DFT results

orthorhombic ScPtGa [Pnma, orthorhombic] | r²SCAN (remark: not checked against measurements) | Ga-s fraction of the projected DOS at the Fermi energy: 2 % | PDOS_Ga-p(E$_{F}$)/ΣPDOS(E$_{F}$): 30 %